Calculated properties

Calculations on TlScTe2 [P-3m1, No. 164] with r2SCAN+rVV10 yield a net spin moment of 0.00 Bohr magnetons per atom.

With DFT-r2SCAN, we obtain for NaGeSiH [P3m1, No. 156] a net spin moment of 0.00 Bohr magnetons per atom.

Calculations on Ni2Sc2O7 [Fd-3m] with DFT-r2SCAN yield a net spin moment of 0.00 Bohr magnetons per atom.

With DFT-r2SCAN, we obtain for Na2CdSiO4 [Pc, No. 7] a net spin moment of 0.00 Bohr magnetons per atom.

With DFT-r2SCAN, we obtain for CsIn(SeO3)2 [R-3m, No. 166] a net spin moment of 0.00 Bohr magnetons per atom.

With DFT-r2SCAN, we obtain for Hf2CS MAX phase a net spin moment of 0.00 Bohr magnetons per atom.

Calculations on technetium dioxide [P42/mnm, No. 136] with DFT-r2SCAN yield a net spin moment of 0.00 Bohr magnetons per atom.

Calculations on YCr4Al8 [I4/mmm, No. 139] with DFT-r2SCAN yield a net spin moment of 0.00 Bohr magnetons per atom.

Calculations on K3Ir4Ge4 [I-43m, No. 217] with r2SCAN+rVV10 yield a net spin moment of 0.00 Bohr magnetons per atom.

Calculations on VMoOsRh [P2/m, No. 10] with DFT-r2SCAN (remark: the magnetic order is undecided) yield a net spin moment of 0.00 Bohr magnetons per atom.

With DFT-r2SCAN, we obtain for tantalum oxyphosphate [C2/c, No. 15] a net spin moment of 0.00 Bohr magnetons per atom.

Calculations on BaRh2B2H [I4mm, No. 107] with DFT-r2SCAN yield a net spin moment of 0.00 Bohr magnetons per atom.

Calculations on Td-NbIrTe4 [Pmn21] with r2SCAN+rVV10 yield a net spin moment of 0.00 Bohr magnetons per atom.

Calculations on K2BaPo2 [P-3m1, No. 164] with r2SCAN+rVV10 yield a net spin moment of 0.00 Bohr magnetons per atom.

Calculations on NaLi3H4 [Cmmm, No. 65] with DFT-r2SCAN yield a net spin moment of 0.00 Bohr magnetons per atom.

With DFT-r2SCAN, we obtain for zirconium silicon sulfide [P4/nmm, No. 129] a net spin moment of 0.00 Bohr magnetons per atom.